DFT results

Within DFT-r2SCAN, fcc zirconium is found to have a theoretical density of 6.49 g/cm^3, a cohesive energy of 5.62 eV atom⁻¹ and a density of states at the Fermi level of 1.431 per eV per atom. Measurements on Zr (hexagonal, P63/mmc) find a density of 6.51 g/cm³ (298 K). Measurements on Zr (α, P63/mmc) find a cohesive energy of 141.6 kcal/mol (standard sublimation enthalpy).
Ca3As2 in R-3c was studied in AFQMC on cohesion (with the RPA's size correction), where its atomisation energy per atom calculated with AFQMC equals 3.53 eV atom⁻¹ and its relative correlation contribution to the cohesive energy equals 37 %.
GeV₂S₇ in P1, #1 was studied in r²SCAN+rVV10, where its volume equals 22.2 Å³ per atom.
Within r²SCAN+rVV10, 1T-molybdenum disulfide (01-11) in P-3m1, #164 (remark: perhaps lowered by a distortion) is found to have a γ_surf of 0.30 J/m^2.
Within DFT-r2SCAN, Sr2Fe5Pt12 in R-3m is found to have a formation energy of -0.43 eV atom⁻¹.
Within r²SCAN+U, CuMgFeTiO5 in P21 is found to have a bulk modulus B of 142 GPa.
Within DFT-r2SCAN, NiPd2 in P4/mmm is found to have a volume of 13.6 Å³ per atom.
Mg2SiO3(OH)2 in P31m was studied in DFT-HSE06, where its theoretical VBM–CBM gap equals 5.61 eV.
Within DFT-r2SCAN, tungsten iron boride (W₂FeB₂) in Immm, #71 is found to have a formation energy of -0.36 eV atom⁻¹.
Within DFT-r2SCAN, intermetallic V₃Co₂Ru₆Zn in P-3m1, #164 is found to have a bulk modulus B of 251 GPa.
Within r²SCAN+rVV10, ordered InTe₀.₅Se₂.₅ in P-1, #2 is found to have a volume of 28.6 Å³ per atom.
Within DFT-r2SCAN, erbium lutetium carbide (Er₂LuC₂) in P6₃/mmc, #194 is found to have a theoretical density of 8.80 g/cm^3, a ΔE vs. competing phases of 9 meV/atom and a density of states at the Fermi level of 0.29 per eV per atom.
Within r²SCAN+U, ordered W₀.₅Mo₀.₅O₂ in Cmmm, #65 is found to have a modulus of rigidity (G) of 100 GPa and an E-modulus of 261 GPa.
Within r²SCAN+rVV10, ScHS in P-6m2, #187 is found to have a net magnetic moment μ of 0.00 μ_B/atom.
MgFe2ZnGe2 in P4/nmm was studied in DFT-r2SCAN, where its modulus of rigidity (G) equals 48 GPa and its E-modulus equals 122 GPa.
VCuSi in Pmma was studied in DFT-r2SCAN, where its largest atom-resolved magnetic moment equals 0.94 Bohr magnetons, its μ_0M equals 0.00 T, its Fermi-level spin polarization magnitude equals 0.00 % and its magnetic energy difference ΔE = E_other − E_FM (lowest-energy other order) equals -16 meV per magnetic atom.